DFT results

We ran r2SCAN+rVV10 on the SnS2/SnSb2Te4 vdW heterojunction (remark: unreliable, as it has next to no gap) and found that its areal binding energy is 13.8 meV/Å² and its d_int is 3.48 Å.